First-principles data

Formula, Space group, System, Theory, Remark, Result
TiBi2 (100) surface, Fddd, 7.2 Å thick film, r²SCAN, -, mean NN distance 2.857 Å; height difference between the highest and lowest nuclei in the film 6.298 Å; separation of the closest pair of atoms 2.727 Å
Pb4CdSe2Te3, Cm, -, revTPSS, doubtful: it includes the strain energy of another functional's geometry, formation energy from the elements -0.4 eV per atom
Zr3W3N4, C2, "neutral N vacancy (site 1 of 2), 30-atom cell", GGA-PBEsol, -, DOS within ~0.4 eV of EF 0.439 states/eV per atom
Cs3Li2Br5, Imm2, "neutral Cs vacancy (site 2 of 2), 30-atom cell, from the pure elements", r2SCAN+D4, -, energy of formation 5.2 eV
CsAgS3, C2/c, -, GGA-PBEsol, -, hole conductivity effective mass (directional harmonic mean) 1.304 m₀; Hill-averaged shear modulus GH 7.26 GPa; Hill-averaged Young's modulus 19.03 GPa; VRH Poisson's ratio 0.310; longitudinal sound velocity vl (polycrystalline) 2.515 km s⁻¹
Sc3Ir2Co, P-3m1, "Zr-on-Sc substitution (next to 1 Co and 7 Ir), 5.56% Zr-doped", r²SCAN, -, DOS within ~0.4 eV of EF 0.294 states/eV per atom; highest spin magnetic moment among all atomic sites 1.326 μB
Ni2CuAl4, C2/m, -, GGA-PBEsol, -, DOS within ~0.4 eV of EF 0.315 states/eV per atom
Hf2Pd9Bi, P4/mmm, "neutral Pd vacancy (site 4 of 4), 24-atom supercell, elemental reference states", optB86b-vdW, doubtful: it includes the strain energy of another functional's geometry, energy of formation 1.6 eV
Ca3Rh, Pnma, -, SevenNet-l3i5 (machine-learned potential), without LO-TO splitting, highest phonon wavenumber at q = 0 (without LO–TO splitting) 208 cm⁻¹
Bi2CN17, P1, small pair separation, HSE06+D3(BJ), -, calculated widest DOS gap near the Fermi level EF 1.600 eV; calculated energy separation between the highest filled and lowest empty states 1.600 eV; total spin magnetic moment of the cell 2 μB; highest spin magnetic moment among all atomic sites 0.491 μB
Cs2TlAs (010) surface, Amm2, 8.4 Å thick film, HLE16, -, ionization potential 2.5 eV
delta-lithium aluminate, -, "Hg-on-Al substitution, 1/10 substitution", HSE06, -, calculated widest DOS gap near the Fermi level EF 4.254 eV; calculated energy separation between the highest filled and lowest empty states 1.419 eV; total spin magnetic moment of the cell 1 μB; highest spin magnetic moment among all atomic sites 0.233 μB
InAl2NP2, Imm2, "Sn-on-In substitution, 1/5 substitution", GGA-PBEsol, -, calculated widest DOS gap near the Fermi level EF 0.482 eV; calculated energy separation between the highest filled and lowest empty states 0.000 eV
PtAu3In2, C2/m, "neutral In vacancy (6-fold site), 36-atom supercell, elemental reference states", HSE06, doubtful: it includes the strain energy of another functional's geometry, energy of formation 1.3 eV
InGaSTe, Pm, "neutral antisite Ga on the In sublattice (next to 1 In and 3 S), 32-atom supercell, elemental reference states", GGA-PBEsol, -, energy of formation -0.1 eV
RaCa2As2 (11-20) surface, P-3m1, 12.2 Å thick film, HISS+SOC, -, calculated Eg 1.6 eV